[rev-vdW-DF2] trigonal titanous chloride (P-31m): formation energy = -1.79 eV/atom [lab value: TiCl3 (BiI3 type, R-3): formation enthalpy -172.5 kcal/mol (298 K)]
[SCAN] tetragonal PbZrBa2O6 (P4/mmm) (remark: doubtful: it includes the strain energy of another functional's geometry): formation energy = -2.80 eV/atom
[GGA-PBE] tetragonal BiLiCs2Cl6 (P4/mmm): formation energy = -1.74 eV/atom
[r²SCAN] rhombohedral TaTiCN (R3m): formation energy = -1.27 eV/atom
[r²SCAN] hexagonal Co6MgGe6 (P6/mmm): formation energy = -0.10 eV/atom
[MS2] orthorhombic TiSiGe (F222) (remark: doubtful: it includes the strain energy of another functional's geometry): formation energy = -0.46 eV/atom
[GGA-PBEsol] tetragonal In3Ta2 (P4/m): formation energy = 0.23 eV/atom
[GGA-PBEsol] GeBi2Te4 (I-4m2): formation energy = -0.08 eV/atom [lab value: GeBi2Te4 (R-3m): formation enthalpy -149.8 kJ/mol (298 K, EMF)]